Calculated properties

| Formula | Space group | Case | Functional | Remark | Highest optical phonon frequency at Γ [cm-1] |
|---|---|---|---|---|---|
| trigonal Pd$_{2}$In$_{3}$ | No. 164 | uniaxial strain ∥ [11-20]: +1% | HISS | doubtful: differences from other cells or methods may come from unequal k-meshes, smearings or other settings; without LO-TO splitting | 190 |
| hexagonal LaTlSSe | No. 187 | - | DFT (PBEsol) | without LO-TO splitting | 244 |